Q: What does r2SCAN give for the (010) surface of NbV2W3Mo6 (Cmmm) (14.0 Å film)?
A: The work function is 4.19 eV.

Task: estimate the vdW-DF3-opt1 result for the (001) surface plane of TiNb2 (Cmcm) (11.9 Å thick film).
Answer: density of states N(E) averaged over approximately E_F ± 0.2 eV 1.421 states/eV per atom